Calculated properties

thermal ALD, Ni(iPr-dad)2 → O2 → H2, Ni on Ni(111), doses: 10 Pa for 2 s then 100 Pa for 10 s then 100 Pa for 10 s, with 5 s purges, iPr-dad: 1,4-diisopropyl-1,4-diazabutadiene
functional: a mean-field microkinetic model on rev-vdW-DF2 (worse than guessing on published processes)
remark: this model missed its lab check; may miss an oxide, with no Hubbard U; the model has no sink for the precursor's carbon, so any that stays limits growth; the precursor may go on decomposing, so the real window may end far lower; the film may be impure
lowest temperature of the ALD window (scanned from 50 to 400 °C): 225 °C